Relaxed structures from a DFT study of MoCl4 adsorbed on Mo/Si-terminated tetragonal MoSi2(110)

They can include metastable forms and reference structures, such as a clean host or a free molecule. Learned potentials proposed many of the starting structures, and made any amorphous part.

A slab (Cl4Mo29Si56, net moment 0.7 μB), relaxed in rev-vdW-DF2 with the first 42 atoms held:
89
Lattice="12.0174 0 0 -6.0044 10.4182 0 0 0 22.5" pbc="T T F"
Si 10.746 0.245 6
Mo 8.155 0.744 6
Si 5.564 1.243 6
Si 3.021 1.733 6
Mo 0.43 2.232 6
Si 9.857 2.732 6
Si 7.314 3.222 6
Mo 4.723 3.721 6
Si 2.132 4.22 6
Si -0.411 4.71 6
Mo -3.002 5.209 6
Si 6.424 5.708 6
Si 3.881 6.198 6
Mo 1.29 6.697 6
Si -1.301 7.197 6
Si -3.844 7.686 6
Mo 5.583 8.186 6
Si 2.992 8.685 6
Si 0.449 9.175 6
Mo -2.142 9.674 6
Si -4.733 10.173 6
Mo 0 0 8.274
Si 9.426 0.499 8.274
Si 6.884 0.989 8.274
Mo 4.293 1.488 8.274
Si 1.702 1.988 8.274
Si -0.841 2.477 8.274
Mo 8.585 2.977 8.274
Si 5.994 3.476 8.274
Si 3.451 3.966 8.274
Mo 0.86 4.465 8.274
Si -1.731 4.964 8.274
Si 7.744 5.454 8.274
Mo 5.153 5.953 8.274
Si 2.562 6.452 8.274
Si 0.019 6.942 8.274
Mo -2.572 7.441 8.274
Si 6.854 7.941 8.274
Si 4.312 8.431 8.274
Mo 1.721 8.93 8.274
Si -0.871 9.429 8.274
Si -3.413 9.919 8.274
Mo 8.152 0.736 10.521
Mo 0.428 2.229 10.512
Mo 4.725 3.725 10.512
Mo -3 5.217 10.521
Mo 1.289 6.704 10.525
Mo 5.583 8.186 10.546
Mo -2.141 9.667 10.525
Si 10.749 0.253 10.576
Si 5.568 1.241 10.567
Si 3.021 1.734 10.557
Si 9.859 2.736 10.559
Si 7.311 3.217 10.56
Si 2.132 4.219 10.557
Si -0.415 4.712 10.567
Si 6.422 5.701 10.576
Si 3.88 6.191 10.578
Si -1.289 7.194 10.589
Si -3.829 7.686 10.552
Si 2.978 8.686 10.552
Si 0.437 9.178 10.589
Si -4.732 10.18 10.578
Mo 4.296 1.507 12.704
Mo 8.585 2.977 12.703
Mo 0.857 4.447 12.704
Si 9.396 0.541 12.799
Si 6.914 0.977 12.849
Si 1.684 2.016 12.798
Si -0.824 2.501 12.802
Si 5.977 3.452 12.803
Si 3.469 3.938 12.798
Si -1.76 4.976 12.849
Si 7.774 5.412 12.799
Mo 5.153 5.955 12.811
Si 2.507 6.419 12.809
Mo -2.612 7.45 12.752
Si 6.891 7.936 12.772
Si 4.274 8.436 12.771
Mo 1.76 8.921 12.752
Si -3.358 9.952 12.809
Mo 6.013 10.416 12.811
Si 0.049 6.934 12.868
Si -0.9 9.437 12.868
Mo 5.582 8.186 14.877
Cl 0.022 0.094 15.316
Cl 5.129 5.86 15.316
Cl -4.044 7.716 15.292
Cl 3.189 8.657 15.289

A slab (Cl4Mo29Si56, net moment 1 μB), relaxed in rev-vdW-DF2 with the first 42 atoms held:
89
Lattice="12.0174 0 0 -6.0044 10.4182 0 0 0 22.5" pbc="T T F"
Si 10.746 0.245 6
Mo 8.155 0.744 6
Si 5.564 1.243 6
Si 3.021 1.733 6
Mo 0.43 2.232 6
Si 9.857 2.732 6
Si 7.314 3.222 6
Mo 4.723 3.721 6
Si 2.132 4.22 6
Si -0.411 4.71 6
Mo -3.002 5.209 6
Si 6.424 5.708 6
Si 3.881 6.198 6
Mo 1.29 6.697 6
Si -1.301 7.197 6
Si -3.844 7.686 6
Mo 5.583 8.186 6
Si 2.992 8.685 6
Si 0.449 9.175 6
Mo -2.142 9.674 6
Si -4.733 10.173 6
Mo 0 0 8.274
Si 9.426 0.499 8.274
Si 6.884 0.989 8.274
Mo 4.293 1.488 8.274
Si 1.702 1.988 8.274
Si -0.841 2.477 8.274
Mo 8.585 2.977 8.274
Si 5.994 3.476 8.274
Si 3.451 3.966 8.274
Mo 0.86 4.465 8.274
Si -1.731 4.964 8.274
Si 7.744 5.454 8.274
Mo 5.153 5.953 8.274
Si 2.562 6.452 8.274
Si 0.019 6.942 8.274
Mo -2.572 7.441 8.274
Si 6.854 7.941 8.274
Si 4.312 8.431 8.274
Mo 1.721 8.93 8.274
Si -0.871 9.429 8.274
Si -3.413 9.919 8.274
Mo 8.149 0.728 10.536
Mo 0.426 2.228 10.515
Mo 4.718 3.708 10.522
Mo -3.002 5.209 10.542
Mo 1.295 6.709 10.522
Mo 5.587 8.19 10.515
Mo -2.136 9.69 10.536
Si 10.746 0.243 10.558
Si 5.553 1.245 10.555
Si 3.015 1.732 10.574
Si 9.859 2.735 10.578
Si 7.319 3.232 10.571
Si 2.131 4.221 10.56
Si -0.414 4.706 10.571
Si 6.427 5.712 10.571
Si 3.882 6.197 10.56
Si -1.306 7.186 10.571
Si -3.846 7.682 10.578
Si 2.998 8.685 10.574
Si 0.459 9.172 10.555
Si -4.733 10.174 10.558
Mo 0 -0.001 12.708
Si 6.869 1.077 12.748
Mo 0.874 4.462 12.713
Mo 5.139 5.955 12.713
Si -0.856 9.341 12.748
Si 9.466 0.5 12.794
Mo 4.297 1.489 12.81
Si 1.664 1.996 12.812
Si -0.823 2.48 12.836
Mo 8.561 2.965 12.754
Si 5.97 3.541 12.806
Si 3.461 3.969 12.808
Si 2.552 6.448 12.808
Si 0.043 6.876 12.807
Mo -2.548 7.452 12.754
Si 6.836 7.938 12.836
Si 4.349 8.421 12.813
Mo 1.716 8.928 12.81
Si -3.452 9.918 12.794
Si -1.764 4.967 12.86
Si 7.777 5.45 12.86
Mo 6.009 0 14.817
Cl 7.581 1.896 15.245
Cl -1.567 8.522 15.246
Cl 4.19 1.498 15.312
Cl 1.824 8.921 15.312
